Calculated properties

PET-OMat-S (machine-learned potential) predicts that Ca2ScS3 in P-3m1 has a lowest optical phonon frequency at Γ (imaginary shown as negative) of 132.4 cm⁻¹.
SevenNet-l3i5 (machine-learned potential) predicts that RbCuSe in P-6m2 has an average volume per atom of 27.2 Å³ per atom.